Calculated properties

formula  space group  case  theory  remark  result
monoclinic hafnium oxide  #14  interstitial iron, charge +1, spin 3/2, about Ci symmetry, nucleus: Hf with 7 O at 2.04 to 2.24 Å, 3.8 Å from the atom with the most spin, mean of 2 alike  DD-PBE0 on HSE06 geometries  -  atomic spin population (Voronoi partitioning) 0.004 electrons
pristine copper (111) substrate  -  Al atom (in C4H13AlN; bonded to 2 H and N, and to 3 Cu of the surface) of reacted AlH3(NEtMe2) (split into C4H13AlN (on Cu) and H (on Cu)), θ = 1.14 nm⁻²  PBEsol ΔSCF on r2SCAN+rVV10 geometries  not checked against measurements; other products may be lower  core-level Al 2p3/2 binding-energy shift (relative to Al bonded to 3 H and N in gaseous AlH3(NEtMe2), after adding the adsorbate-free surface's work function) -0.47 eV
melt-quenched amorphous InGaZnO4 (quench rate 3 K/ps)  -  O atom (bonded to 1 Ga and 3 Zn at 1.88 to 2.09 Å), non-defective cell, melt-quench realization 8  r²SCAN  such values missed their lab check; a learned potential made the glass  ¹⁷O quadrupolar coupling constant C_Q 1.92 MHz; electric field gradient asymmetry parameter 0.53
amorphous SiO2 with 4.1 OH per nm²  -  reaction O-[C4H12NSi]* + HfCp2Me2 → O-Hf(C5H5)2Me* + [C4H12NSi]Me (HfCp2Me2 = bis(cyclopentadienyl)dimethylhafnium) at a full inhibitor layer of bis(dimethylamino)dimethylsilane (bound by SiMe2(NMe2)2 + H* → SiC4H12N* + C2H7N; 2.1 per nm²), 1.45 nm² cell, gas at 10 Pa  transition-state theory on HSE06-D3(BJ)//r2SCAN+rVV10  not checked against measurements; a higher saddle may lie on the way; from a constrained structure, not a true saddle; one patch of a glass that a learned potential made; the slab has a lower form; with estimated vibrations  log10[k(250 °C)/s⁻¹] for the adsorbed precursor state reacting -16.9
product complex of the gas-phase ligand exchange SiH3N(CH3)2 + Al(CH3)3 → SiH2(CH3)(N(CH3)2) + AlH(CH3)2  -  singlet spin state  ωB97M-V//ωB97X-D3(BJ)  not checked against measurements  ΔH(298 K) relative to separated reactants -110.6 kJ/mol
vacant N site near the interface of Si3N4 on both polar faces of Al0.25Ga0.75N  -  1.2 Å into the amorphous Si3N4 from interface 1, the metal face, (0001), of Al0.25Ga0.75N against Si3N4, at a site bonded to 1 Ga + 2 Si  HSE  one site in one model; a metastable level; the glass itself may hold the carrier; this method missed its lab check; includes rebonding  Franck–Condon (vertical) charge transition level, +2 → +1, above the Al0.25Ga0.75N valence band edge 2.37 eV; lattice relaxation energy following the vertical +2 → +1 transition 1.66 eV; mass-weighted displacement ΔQ between charge states +2 and +1 7.2 amu^½ Å
gaseous TiCl2(NH3)⁺  -  doublet, cation of: amminedichlorotitanium  ωB97X-D3(BJ)  -  Ti–Cl distance (center to ligand) 2.151 Å; interatomic distance d(Ti-N) 2.160 Å; Cl–Ti–Cl angle 128 degrees; chlorine–titanium–nitrogen angle 108 degrees
amorphous In-Ga-Zn oxide (In:Ga:Zn = 1:1:2)  -  O atom (neighbours Ga at 1.86 Å (which has 4 O), Zn at 1.93 Å (4 O), Zn at 1.98 Å (4 O), Zn at 2.27 Å (4 O); 2.73 Å from the defect) at an O vacancy (charge 0; the missing O was bonded to 1 Ga and 2 Zn; nearest metals Ga at 1.5 Å, Zn at 1.6 Å, Zn at 1.7 Å, Zn at 3.2 Å and Ga at 3.3 Å)  HSE06 ΔSCF on r2SCAN geometries  not checked against measurements; a learned potential made the glass  O 1s core-level shift (CLS) from the mean O binding energy in the pristine film 0.16 eV
vacuum-separated Hf0.5Zr0.5O2 (001) slab containing 6 cation planes and constructed from the non-centrosymmetric orthorhombic structure (space group Pca2_1)  -  polar axis c, Hf and Zr in alternate planes, at +1.5% biaxial strain, bare, faces named by its polarization as cut  HSE06 on r2SCAN+rVV10 geometries  not checked against measurements  E_bulk(parent crystal, same strain) − E_bulk(monoclinic P21/c, unstrained) 89.2 meV per cation
cyclo[C(CHCH3)CHCHCHCH]* on Ir(111)  -  -  RPBE//rev-vdW-DF2  the same calculation in rev-vdW-DF2 missed its lab check  E_ads (negative if bound) -1.67 eV; ΔE_form (ref. CH4(g) and H2(g)) 7.36 eV
gas-phase dissociative ionization e⁻ + CoCp(CO)(PH3) → Co(CO)(PH3) + Cp⁺ + 2 e⁻  -  -  B2GP-PLYP-D3(BJ)//ωB97X-D3(BJ)  not checked against measurements; spin-contaminated  thermochemical reaction threshold ΔE(0 K) 11.91 eV
4H-SiC(0001), with one H on each top Si atom, after adsorbing 3.1 HF per nm²  -  0.98 nm² slab cell  r2SCAN+rVV10  a rebuilt layer, which a real surface needn't reach; on the hexagonally stacked one of this polytype's two terraces  mean QTAIM (Bader) atomic charge of added F bonded to 1 Si -0.88 e; mean F-Si bond length for added F bonded to 1 Si 1.608 Å